Simulation summary

crystal; case; method; remark; bond length Ti-H [Å]; shortest bond length Ti-Si [Å]; longest bond length Ti-Si [Å]; bond length Ti-C (to the adsorbate) [Å]; bond length Ti-Al (to the adsorbate) [Å]
bare C54-TiSi2(001); "surface Ti atom (bonded to H and 7 Si, and to C and Al of the adsorbate; 0.1 Å above the adsorbate-free surface's top heavy atom) beside reacted AlMeCl2 (inserted into a surface bond), coverage 0.64 per nm²"; r²SCAN+rVV10; "the thin slab distorts; the surface is metastable, as it has a lower form; other products may be lower"; 2.14; 2.58; 2.82; 2.39; 2.77